Calculated properties

Compound  Symmetry  Functional  Result
monoclinic CGe₂Si₂Sn  Cm, #8  DFT (r2SCAN)  mean nearest-neighbour (NN) separation for germanium 2.196 angstrom; mean nearest-neighbour (NN) separation for tin 2.233 angstrom
triclinic CoGe₅Pd₂Sb₃  P1, #1  DFT (r2SCAN)  mean nearest-neighbour (NN) separation for germanium 2.469 angstrom
monoclinic C₂Ge₃Si₃  Pm, #6  DFT (r2SCAN)  mean nearest-neighbour (NN) separation for germanium 2.071 angstrom
Mg6SiGe3  Amm2  DFT (r2SCAN)  mean nearest-neighbour (NN) separation for germanium 2.454 angstrom